Calculated properties

optB88-vdW//rev-vdW-DF2 run on dissociation of cyclo[CH2CH2CHCHCH]* into CpH* and H* on the Ru(10-11) surface (remark: not checked against measurements) finished: reaction energy (each species adsorbed separately) = -0.52 eV
optB88-vdW//rev-vdW-DF2 run on the reaction CH3O* → HCHO* + H* on Mo(110) (remark: not checked against measurements) finished: reaction energy (each species adsorbed separately) = -0.11 eV
rev-vdW-DF2//r²SCAN+rVV10 run on amorphous SiO2 surface bearing 4.1 OH groups per nm², reaction O-H* + Mo(NMe2)4 → O-Mo(NMe2)3* + HNMe2 (Mo(NMe2)4 = tetrakis(dimethylamido)molybdenum) at a full inhibitor layer of (dimethylamino)trimethylsilane (bound by SiMe3(NMe2) + H* → SiC3H9* + C2H7N; 2.8 per nm²), less one molecule per cell,, 1.45 nm² cell (remark: not checked against measurements; its electronic state is in doubt; one patch of a glass that a learned potential made; the slab has a lower form) finished: reaction energy (from the separated reactants to the adsorbed products) = -0.70 eV